DFT results

Hf3NiPd2Al3 in P-62m, no. 189 by DFT-r2SCAN -> C11 253 GPa, C12 92.8 GPa, C13 126 GPa, C33 207 GPa, C44 103 GPa